DFT-PBE run on Mo3TlN (Pm-3m) finished: E_form = 0.1 eV per atom
DFT-PBEsol run on Sr₂HfMnO₆ (#123) (remark: not the ground state) finished: E_form = -2.9 eV per atom
BLYP run on ordered Sc₀.₅Ga₀.₅N (#156) (remark: doubtful: it includes the strain energy of another functional's geometry) finished: E_form = -1.2 eV per atom
DFT-PBE run on α′-CoFe finished: E_form = -0.1 eV per atom
DFT-PBEsol run on ordered SnSe₀.₅S₀.₅ (#123) finished: E_form = -0.4 eV per atom
DFT-PBEsol run on TaNbO₅ (#8) (remark: doubtful: it includes the strain energy of another functional's geometry) finished: E_form = -2.7 eV per atom
DFT-r2SCAN run on HfMoS₄, two-dimensional structure (remark: doubtful: it includes the strain energy of another functional's geometry) finished: E_form = -1.1 eV per atom
DFT-PBEsol run on ordered NbAs₀.₂₅P₀.₇₅ (#5) finished: E_form = -1.0 eV per atom
DFT-r2SCAN run on MoAlN (#129) (remark: doubtful: it includes the strain energy of another functional's geometry) finished: E_form = -0.2 eV per atom
LAK run on VNbMo2O10 (P4mm) (remark: doubtful: it includes the strain energy of another functional's geometry) finished: E_form = -2.5 eV per atom
RPBE run on NiCoS₂ (#164) (remark: doubtful: it includes the strain energy of another functional's geometry) finished: E_form = -0.1 eV per atom
DFT-PBE run on Sc₂InAl₂N₅ (#166) (remark: doubtful: it includes the strain energy of another functional's geometry) finished: E_form = -1.3 eV per atom
DFT-r2SCAN run on Li₂GaAlGe₂ (#216) (remark: doubtful: it includes the strain energy of another functional's geometry) finished: E_form = -0.3 eV per atom
PET-OMat-S (machine-learned potential) run on CoPtB (#46) finished: E_form = -0.1 eV per atom
DFT-PBEsol run on Pb₂NbTiO₆ (#160) finished: E_form = -2.3 eV per atom
DFT (LDA) run on Zr2SSe3 (P-3m1), P-3m1 order with 25% unlike pairs (remark: doubtful: it includes the strain energy of another functional's geometry) finished: E_form = -1.4 eV per atom
DFT-PBEsol run on In4Ga2P3Sb3 (Cm) finished: E_form = -0.1 eV per atom
DFT-r2SCAN run on HfZrTa₂W₂ (#51) (remark: doubtful: it includes the strain energy of another functional's geometry) finished: E_form = 0.0 eV per atom
SevenNet-0 (machine-learned potential) run on K₄HBr₃ (#123) finished: E_form = -1.4 eV per atom
MACE-MPA-0+D3(BJ) (machine-learned potential) run on Mg₂GaAl₃O₈ (#8) finished: E_form = -2.8 eV per atom
r2SCAN+D3(BJ) run on AlB₃N₃P (#25) (remark: doubtful: it includes the strain energy of another functional's geometry) finished: E_form = -0.3 eV per atom
DFT-PBE run on TaNb2P3 (Cc) (remark: doubtful: it includes the strain energy of another functional's geometry) finished: E_form = -1.0 eV per atom
MACE-MPA-0 (machine-learned potential) run on Li₂Cl₃ (#167) finished: E_form = -1.4 eV per atom
DFT (LDA) run on NbMo2VS8 (P-6m2) (remark: doubtful: it includes the strain energy of another functional's geometry) finished: E_form = -1.1 eV per atom